According to SevenNet-0 (machine-learned potential), a neutral Cd-on-Pb antisite (site 2 of 2) in Pb3Cd2S5 (C2/m) (30-atom cell, from the pure elements) has a defect formation energy of 0.14 eV.
As measured, SiO2 (phase not stated) has a band gap of 9.0 eV (300 K). According to HSE12s, beta-tridymite silicon dioxide (P63/mmc, No. 194) has a theoretical bandgap energy of 7.49 eV.
According to PBEsol, the (100) face of Ti2Pd3 (Cmcm, No. 63) (14.1 Å thin film) has a surface energy per unit area of 2.13 J/m^2.
According to PBEsol, the (11-20) face of Co3Pd3Ni (R3m, No. 160) (3.9 Å thin film) has an electron work function of 4.70 eV.
According to HSE06, Ag2SnTe3 (Cmc21, No. 36) has a formation energy per atom of -0.22 eV/atom.
At the HISS level, CrNiP (P-62m, No. 189) shows a maximum atom-resolved spin moment of 3.472 μB.
According to r2SCAN, a neutral S-on-Au antisite in V4AuC2S (P-6m2) (32-atom cell) has an average outward displacement of the defect's nearest neighbors of -0.020 Å and a largest atomic shift in the host crystal of 0.070 Å.
At the PBEsol level, the (110) face of Sc2PdCu (P4/mmm, No. 123) (9.2 Å thin film) (remark: doubtful) shows an electronic density of states near the Fermi level (within about 0.2 eV) of 0.777 states/eV per atom.
At the r2SCANh level, the point defect Va_O⁰ (site 5 of 5) in H2CuSeO5 (P-1, No. 2) (36 atoms/cell) shows a theoretical energy separation between the highest filled and lowest empty states of 2.346 eV, a net spin magnetic moment per cell of 4 μB and a maximum atom-resolved spin moment of 0.788 μB.
According to r2SCAN, Ta3Al2 (P4/mbm, No. 127) has an electronic density of states near the Fermi level (within about 0.2 eV) of 0.281 states/eV per atom.
According to HSE06, the point defect Va_La⁰ in La2Rh2Au (Cmmm, No. 65) (25-atom supercell, referenced to the pure elements) (remark: doubtful: it includes the strain energy of another functional's geometry) has a defect formation energy of 3.98 eV.
At the PBEsol level, Al7P4As3 (R3, No. 146) shows a bulk modulus B of 80 GPa.